Simulation summary

Co2Sn3Pb [Fmm2] by WC (remark: doubtful: it includes the strain energy of another functional's geometry) => energy of mixing from CoSn2 and CoPb2 in the I4/mcm structure 17.63 meV/atom
CoSnPb [Ima2] by DFT-LDA (remark: doubtful: the cell and its end members may not have kept one structure) => energy of mixing from CoSn2 and CoPb2 in the I4/mcm structure 22.86 meV/atom